Task: estimate the PET-OMAD-S (machine-learned potential) result for the TiPdSi<sub>2</sub>(100) surface [#31] (thickness t = 7.8 Å).
Answer: surface formation energy 1.41 J m⁻²

Task: estimate the PBE+D3(BJ) result for a two-dimensional structure of NbMoS<sub>4</sub> [#8] (2-layer).
Answer: cleavage energy E<sub>cl</sub> 0.64 J m⁻²

Q: What does PBE+D3(BJ) give for ordered GaTe<sub>0.5</sub>Se<sub>0.5</sub> [#156]?
A: The c<sub>13</sub> is 13.19 GPa, the c<sub>33</sub> is 34.86 GPa, the c<sub>44</sub> is 11.18 GPa and the Poisson's ratio from the Hill-averaged bulk and shear moduli is 0.246.

Q: What does PET-OMat-S (machine-learned potential) give for Pd3PtS4 [Fmmm]?
A: The volume is 19.2 Å^3/atom.

Task: estimate the SevenNet-l3i5 (machine-learned potential) result for IGZO (InGaZnO<sub>4</sub>) [#160].
Answer: ΔE<sub>f</sub> -1.64 eV/atom

Q: What does PBEsol give for the B1 lead sulfide(110) surface (thickness t = 12.5 Å)?
A: The ionization energy is 4.54 eV.
Experiment gives PbS (Fm-3m) an ionisation energy of 5 eV (photoemission threshold).

Task: estimate the r²SCAN+rVV10 result for the orthorhombic Ag<sub>3</sub>Sn(100) surface (thickness t = 4.8 Å) (remark: doubtful: it includes the strain energy of another functional's geometry).
Answer: surface formation energy 0.92 J m⁻²

Task: estimate the PBEsol result for MgHgZnTe<sub>3</sub> [#156].
Answer: direction-averaged hole mass m<sub>h</sub> (harmonic mean) 0.115 m₀, Hill shear modulus 14.88 GPa, polycrystalline Young's modulus (Hill) 39.89 GPa, c<sub>11</sub> 64.78 GPa and c<sub>12</sub> 30.33 GPa